DFT results

According to HSE06 hybrid DFT, orthorhombic samarium cobalt oxide (remark: 4f levels left out) has a calculated direct gap Eg^dir of 3.03 eV.